First-principles data

According to PBE+D3(BJ), BiSbS3 (space group R3m, No. 160) has a calculated density of 5.769 g cm⁻³, an avg. NN distance r_NN of 2.737 Å, an a-axis length of 3.949 Å, a lattice constant c of 27.30 Å and a first-shell ⟨d⟩ at the S site of 2.810 Å.

According to DFT-r2SCAN, ordered Sc0.4In0.2Al0.4N (space group C2/m, No. 12) has a calculated density of 5.225 g cm⁻³, an avg. NN distance r_NN of 2.115 Å, an a-axis length of 5.354 Å, a unit-cell parameter b of 15.52 Å, a lattice constant c of 5.333 Å and a conventional unit-cell parameter β of 109.4 degrees.